When Hf on Si's site near the interface of monoclinic HfO2(001) on amorphous SiO2 (distance to interface 2 = 1.6 Å, in a-SiO2, O coordination number 4) is calculated with HSE06 (remark: one site in one model; includes a wider rearrangement of the stack; this method missed its lab check), the transition level above valence band of monoclinic HfO2 (0/-1) is 5.67 eV, the transition level below conduction band of monoclinic HfO2 (0/-1) is 0.02 eV, the transition level above valence band of amorphous SiO2 (0/-1) is 6.28 eV and the transition level below conduction band of amorphous SiO2 (0/-1) is 1.20 eV.